First-principles data

Task: estimate the HSE06 on r2SCAN geometries result for an O atom (bonded to 3 Ga; 3.60 Å from the defect) at interstitial H (charge -1; as a hydroxyl; nearest metals Ga at 2.5 Å, In at 2.7 Å, Ga at 2.7 Å, Ga at 2.9 Å and Ga at 2.9 Å) in amorphous InGaO_x (In/Ga = 1/5) (remark: such values missed their lab check; a learned potential made the glass; metals trap two of the electrons, and in HSE06 such forms are almost never as stable as charge +1).
Answer: ¹⁷O quadrupolar coupling constant C_Q 6.33 MHz

Task: estimate the HSE06 on r2SCAN geometries result for an O atom (bonded to 2 Ga and 2 Zn; 2.62 Å from the defect) at interstitial H (charge -1; as a hydroxyl; nearest metals Zn at 2.4 Å, Ga at 2.4 Å, Zn at 2.4 Å, Zn at 2.6 Å and Ga at 3.2 Å) in amorphous GaZnO_x (Ga/Zn = 1/1) (remark: such values missed their lab check; a learned potential made the glass; metals trap two of the electrons; includes a lasting rearrangement of the glass).
Answer: ¹⁷O quadrupolar coupling constant C_Q -3.42 MHz